First-principles data

Rb2UBr4Cl2 [C2/m, monoclinic] was studied in r²SCAN+U, where its electron m* at 2° relative to the a axis equals 9.2 m_0 and its electron m* (∥ b) equals 12 m_0.
Cs2CaPuCl6 [Fm-3m, cubic] was studied in r²SCAN+U, where its saturation magnetization equals 0.21 T.
Mn3Ni [Pmmn] was studied in r2SCAN meta-GGA, where its avg. Bader vol. (Mn) equals 12.6 Å³ and its avg. Bader vol. (Ni) equals 14.5 Å³.
Fr3YF7 [Cm, monoclinic] was studied in r2SCAN meta-GGA, where its magnitude of the VBM offset between spin channels equals 0.02 eV.